Simulation summary

Within r2SCAN meta-GGA, H6KRb3Tl2 (P-3m1) is found to have a NN Tl–H separation of 2.03 angstrom, a NN K–H separation of 2.60 angstrom and a NN Rb–H separation of 3.13 angstrom.